[DFT (r2SCAN)] CaAlZr6N8 in P3m1, trigonal: bulk elastic modulus = 226 GPa
[DFT (r2SCAN)] InTaCl3 in R-3, rhombohedral: mass density = 5.02 g/cm³, formation energy with respect to competing phases = 50 meV per atom, cohesive energy Ec = 4.09 eV atom⁻¹
[r2SCAN+rVV10] ScSbTe in P4/nmm, tetragonal: ΔHf = -1.00 eV atom⁻¹
[DFT (r2SCAN)] TbGeH2 in Cmcm, orthorhombic: mass density = 7.68 g/cm³, DOS at EF = 0.197 per eV per atom
[r2SCAN+rVV10] K3TaSeS3 in R3m, rhombohedral: ΔHf = -1.42 eV atom⁻¹
[DFT (r2SCAN)] W2OsN in P6_3/mmc, hexagonal: G = 228 GPa, elastic modulus = 573 GPa
[phonons alone in PBEsol, at 300 K] C15 KBi2: electronic mean free path ℓ at T = 300 K = 5.5 nm
[hybrid DFT (HSE06)] Zn2In3VO9 in Cm, monoclinic: cell volume per atom = 11.8 Å³/atom
[AMSET without the carriers' screening of phonons (r2SCAN's bands fitted to HSE06's, with spin-orbit coupling)] Ba3CaCe3ThAs8 in R-3m, rhombohedral, temperature: 600, bands: hse06, carriers: holes, doping: 19: hole mobility at 600 K (AMSET) = 8 cm2/V·s, AMSET-calculated p-type mobility at 600 K along the axis with the second-highest mobility = 8 cm2/V·s, relative contribution of polar optical phonons to hole scattering in the pure crystal at 600 K = 96 %, hole POP scattering rate at 600 K (undoped crystal) = 175.2 per ps, AMSET-calculated mobility at 600 K for a hole concentration of 10¹⁹ cm⁻³ = 7 cm2/V·s, p-type conductivity at p = 10¹⁹ cm⁻³ and 600 K (AMSET) = 12 S/cm
[DFT (r2SCAN)] Y4GeSi3O14 in Pm, monoclinic: ΔHf = -3.32 eV atom⁻¹
[DFT (r2SCAN)] DyFe3Te4 in C2/m (remark: 4f moments left out): net magnetization = 0.00 μB/atom
[DFT (r2SCAN)] ZnAl4ON4 in Cmc2_1, orthorhombic: cell volume per atom = 10.6 Å³/atom